| compound | symmetry | method | result |
|---|---|---|---|
| monoclinic PbNaK2F6 | P2_1/c | r2SCAN | electron density of states mass 3.2 m_e; effective density of conduction states at 300 K 1.4e+20 per cm³; hole mass 8.4 m_e; hole density of states mass 7.6 m_e; effective density of valence states at 300 K 5.3e+20 per cm³; distance to the next valence band of its spin 2.88 eV |
| hexagonal TiZr5 | P-62m | r2SCAN | states at the Fermi level per eV per atom of its element (Zr 4d) 0.52; states at the Fermi level per eV per atom of its element (Ti 3d) 0.68 |
| triclinic Sn3Ca5S11 | P-1 | r2SCAN+rVV10 shifted to the HSE06 gap | refractive index at 589 nm (at 22° from b) 2.36; refractive index at 589 nm (at 38° from c) 2.41; refractive index at 589 nm (at 51° from a) 2.46 |
| monoclinic Ru2Cr | C2/m | r2SCAN | states at the Fermi level per eV per atom of its element (Cr 3d) 0.74; states at the Fermi level per eV per atom of its element (Ru 4d) 0.65 |